Compound	Case	Method	Remark	ΔBE(Al 2p3/2) vs. the substrate peak [eV]
Al2O3(0001) (α phase, clean surface)	surface Al atom (bonded to 5 O; 1.5 Å below the adsorbate-free surface's top heavy atom) beside reacted SiMe2(NMe2)2 (split into C4H12NSi (on Al and O) and C2H6N (on Al)), adsorption density 0.73 nm⁻²	PBEsol ΔSCF on r²SCAN+rVV10 geometries	its lab check passed, but had no case like this; other products may be lower	0.20